First-principles data

formula	case	functional	remark	quadrupole coupling C_Q of ²H [MHz]	field-gradient asymmetry η
glassy InGaZnO4	H atom (neighbours Zn at 1.66 Å (which has 3 O), Zn at 1.73 Å (3 O); nearest O at 2.49 and 2.51 Å) at interstitial H (charge -1; as H on metal; nearest metals Zn at 1.7 Å, Zn at 1.7 Å, Ga at 2.2 Å, In at 2.8 Å and In at 3.0 Å)	DFT (r2SCAN)	such values missed their lab check, which had only other elements; a learned potential made the glass; usually not the lowest form at this charge	0.054	0.25